Calculated properties

Compound, System, Functional, Remark, Isotropic ²⁹Si hyperfine coupling a [MHz], Axial ²⁹Si hyperfine coupling b (A∥ = a + 2b) [MHz]
beta-Si3N4, "H_i-O_i pair, charge 0, spin 1/2, about C1 symmetry, nucleus: Si with 4 N at 1.72 to 1.74 Å, 3.04 Å from the atom with the most spin", PBEsol on HSE06 geometries, this charge is never the stable one; the isotropic part lacks core polarization, 2.54, -0.41